Relaxed structures from a DFT study of the gas-phase ligand exchange PtF6 + SiCl4 → PtClF5 + SiCl3F

They can include metastable forms and fragments. Learned potentials proposed many of the starting structures.

The products' complex (4 Cl, 6 F, 1 Pt and 1 Si atoms, triplet), relaxed in ωB97X-D3(BJ):
12
pbc="F F F"
Pt 1.641 -0.409 0.777
F 1.201 -2.128 0.195
F 3.439 -0.728 0.415
F -1.421 1.882 -0.511
F 2.042 1.312 1.368
F 1.883 -1.059 2.522
F -0.176 -0.104 1.149
Cl -3.225 -0.224 0.586
Si -2.268 0.63 -0.931
Cl -0.943 -0.731 -1.783
Cl 1.362 0.408 -1.392
Cl -3.535 1.15 -2.395

An intermediate (4 Cl, 6 F, 1 Pt and 1 Si atoms, triplet), relaxed in ωB97X-D3(BJ):
12
pbc="F F F"
Pt 0.494 0.628 0.699
F 1.602 -0.859 0.853
F -0.653 2.079 0.499
F 1.782 1.49 -0.336
F 1.21 1.366 2.239
F -0.332 -0.221 -1.072
F -0.824 -0.269 1.673
Cl -3.217 -0.296 -0.593
Si -1.613 -1.254 -1.275
Cl 4.385 1.785 0.832
Cl -1.164 -2.909 -0.27
Cl -1.669 -1.54 -3.249

An intermediate (4 Cl, 6 F, 1 Pt and 1 Si atoms, triplet), relaxed in ωB97X-D3(BJ):
12
pbc="F F F"
Pt 0.941 0.304 1.54
F -0.037 0.607 3.09
F 1.039 -1.512 1.935
F -0.875 -0.063 0.484
F 0.799 2.104 1.08
F 1.859 -0.01 -0.058
F 2.522 0.625 2.45
Cl -3.126 -0.511 -1.237
Si -1.141 -0.394 -1.117
Cl -0.396 1.179 -2.104
Cl -0.218 -2.109 -1.494
Cl -1.367 -0.219 -4.57
